Computed values

Calculations on the reaction O-H* + SiH2Cl2 → O-SiH2Cl* + HCl on OH-terminated amorphous Al2O3 (7.2 OH nm⁻²) (supercell area of 1.11 nm²) with optB88-vdW//r2SCAN+rVV10 (remark: r2SCAN+rVV10 missed its lab check on barriers; a lower path may exist; an adduct forms first, over the path's highest saddle; one patch of a glass that a learned potential made; the saddle covers only part of the step; the slab has a lower form) yield a transition-state energy of an earlier step on adsorption (relative to the separated reactants) of -0.46 eV.